DFT results

Within RPBE, the (311) surface of Co5Pt7 (Cm) is found to have an adsorption energy of H by RPBE of -0.38 eV, an adsorption energy of CO by RPBE of -1.38 eV and an adsorption energy of H less that of CO by RPBE of 1.00 eV.
Within r2SCAN+rVV10, Cd$_4$Te$_3$S (I$\bar{4}$2m, No. 121) is found to have a formation energy of -0.6 eV/atom.
KLa$_6$O$_9$ (R$\bar{3}$m, No. 166) was studied in r2SCAN, harmonic, where its lowest optical phonon at Γ (negative if imaginary) by r2SCAN equals 31 cm⁻¹, its highest phonon at Γ without the LO shift by r2SCAN equals 505 cm⁻¹, its lowest phonon among the waves that double the cell (negative if imaginary) by r2SCAN equals 11 cm⁻¹ and its top of the phonon spectrum by r2SCAN equals 532 cm⁻¹.
Within r2SCAN+U, SrMn4(PO4)6 (R-3) is found to have a shear modulus of 63 GPa and a Young's modulus of 149 GPa.
Within r2SCAN meta-GGA, Na$_2$Nd$_2$Cu(BO$_3$)$_3$ (Ima2, No. 46) is found to have a density of 4.67 g/cm³.
Within r2SCAN meta-GGA, BaV$_4$O$_{10}$ (C2/m, No. 12) is found to have a shear modulus of 48 GPa and a Young's modulus of 124 GPa.
K$_2$S$_2$ (P$\bar{6}$2m, No. 189) was studied in the study of doping limits (r2SCAN+rVV10, against HSE06's band edges), where its p-type doping limit above the valence-band top equals -0.43 eV.
ZnCo$_2$O$_4$ (Fd$\bar{3}$m, No. 227) was studied in r2SCAN+U, where its bulk modulus equals 229 GPa.
The (130) surface plane of Y$_2$PdSn$_6$ (Cmmm, No. 65) was studied in r2SCAN meta-GGA, where its work function equals 4.3 eV.
Within r2SCAN meta-GGA, the (010) surface plane of IrSiP (Pmn2$_1$, No. 31) is found to have a surface energy of 1.4 J/m2.
KSc$_{12}$Hf$_6$C$_8$N$_7$Cl$_6$ (P31m, No. 157) was studied in r2SCAN meta-GGA, where its bulk modulus equals 86 GPa.
Within r2SCAN meta-GGA, Mg$_2$Ti$_3$N$_2$ (P6$_3$/mmc, No. 194) is found to have a formation energy of -1.1 eV/atom.
InGa$_3$Ge$_2$S$_2$ (Pc, No. 7) was studied in r2SCAN meta-GGA, where its volume equals 23 Å³/atom.
Within r2SCAN meta-GGA, NaCu$_5$Cd$_2$Ga$_4$ (P4/mbm, No. 127) is found to have a calculated band gap of 0.0 eV.
Within r2SCAN+rVV10, Bi6TeO12 (R-3) is found to have a shear modulus of 25 GPa and a Young's modulus of 68 GPa.
Na7EuBe8SiO4(AsO4)7 (C2) was studied in HSE06 hybrid DFT, where its calculated band gap equals 2.2 eV.
Within r2SCAN+U, FeCrO$_3$ (R3c, No. 161) is found to have a shear modulus of 108 GPa and a Young's modulus of 279 GPa.
SrPt$_4$P$_6$ (C2/m, No. 12) was studied in r2SCAN meta-GGA, where its formation energy equals -0.9 eV/atom.
Within r2SCAN+rVV10, CsPt$_5$IrTe$_2$S$_{10}$ (P2/m, No. 10) is found to have a density of 5.74 g/cm³, an energy above competing phases of 48 meV/atom and a cohesive energy of 4.42 eV/atom.
Ni$_5$Zn$_6$Ga$_2$ (I$\bar{4}$3m, No. 217) was studied in r2SCAN meta-GGA, where its bulk modulus equals 149 GPa.
HgCd$_4$S$_5$ (R3m, No. 160) was studied in HSE06+D3, where its magnetic moment equals 0.0 μB/atom.
The (012) surface of MgCr3N4 (P21/m) was studied in r2SCAN meta-GGA, where its work function equals 4.1 eV.
Within r2SCAN meta-GGA, Hf3SnC2Sb (R3m) is found to have a volume of 19 Å³/atom.
The (001) surface of TlV3O6 (P21/m) was studied in r2SCAN meta-GGA, where its surface energy equals 0.1 J/m2.